compound  symmetry  functional  remark  surface energy [J/m²]
(001) orthorhombic PbS$_3$Zr surface  Pnma  r²SCAN  -  0.1
(10$\bar{1}$7) rhombohedral CaCuLi$_3$Te$_3$ surface  R3m  r²SCAN+rVV10  -  0.4
(111) MAB phase manganese aluminum boride surface  Cmmm  r²SCAN  -  2.1
(100) cubic InLiMn$_2$ surface  F$\bar{4}$3m  r²SCAN  -  1.3
(001) tetragonal BaClF$_5$ surface  I4/mcm  r²SCAN  -  0.1
(111) cubic CaNiPd$_6$ surface  Fm$\bar{3}$m  r²SCAN  -  1.2
(20$\bar{1}$) monoclinic HgIn$_4$Se$_9$Zn$_2$ surface  C2  r²SCAN+rVV10  -  0.5
(0001) rhombohedral AlNi$_{12}$O$_{26}$ surface  R$\bar{3}$  r²SCAN  -  0.0
(100) tetragonal Co$_4$Pd$_4$Zn surface  I4/mmm  r²SCAN  -  1.7
(331) cubic As$_6$Be$_4$Ge$_5$Po surface  F$\bar{4}$3m  r²SCAN  may be polar  0.9
(11$\bar{2}$) monoclinic Mg$_2$N$_5$OSc$_3$Zr surface  Pm  r²SCAN  -  1.3
(001) orthorhombic CoPd surface  Cmcm  r²SCAN  -  1.8